Calculated properties

rhombohedral ScGaAl<sub>2</sub>O<sub>6</sub> [R3, no. 146] by BLYP -> m<sub>e</sub>* 0.55 m₀
(11-20)-oriented rhombohedral ordered In<sub>0.5</sub>Al<sub>0.5</sub>N surface [R3m, no. 160], 5.0 Å film by PBE -> specific surface energy 1.51 J/m²
monoclinic Zr<sub>2</sub>TiPdSi<sub>4</sub> [Pm, no. 6], Ga atom occupying a Si lattice site (site 2 of 4), 6.25% Ga by PBE -> density of states within about 0.4 eV of the Fermi energy 0.550 states/eV per atom
(100)-oriented orthorhombic Ag<sub>3</sub>PS<sub>4</sub> surface [Pmn2<sub>1</sub>, no. 31], 7.5 Å film by PBE0@PBE -> EA 2.97 eV
triclinic Y<sub>2</sub>Ga<sub>2</sub>AlInN<sub>6</sub> [P1, no. 1] by PBE -> m<sub>e</sub>* 0.35 m₀
orthorhombic Ca<sub>2</sub>MgCdF<sub>8</sub> [Pmm2, no. 25] by r2SCAN -> m<sub>e</sub>* 0.63 m₀
PbSn4Se5 [I4/mmm], (100) surface, 8.5 Å film by LDA (remark: doubtful: the k-points may have missed a band edge, or a crossing of bands) -> valence band maximum below the vacuum level 4.74 eV
(110)-oriented Pt2Mo-type VNi<sub>2</sub> surface, 10.2 Å film by MEAM (force field) -> specific surface energy 2.00 J/m²
Sc3GaO6 [R3] by PBE (remark: doubtful: it includes the strain energy of another functional's geometry) -> ΔH<sub>f</sub> -3.06 eV atom⁻¹
Na3LiNb4O12 [R3] by SevenNet-l3i5 (machine-learned potential) -> polycrystalline shear wave velocity 2.464 km s⁻¹, Θ<sub>D</sub> (elastic) 357.8 K
(100)-oriented tetragonal ordered Zr<sub>0.5</sub>Ti<sub>0.5</sub>O<sub>2</sub> surface [I-4m2, no. 119], 7.8 Å film by PBEsol -> valence band maximum below the vacuum level 6.86 eV
monoclinic Mg<sub>2</sub>Zn<sub>2</sub>SiGeS<sub>8</sub> [C2/m, no. 12], Li atom occupying a Zn lattice site, 1 in 4 by PBEsol -> energy of substitution -0.01 eV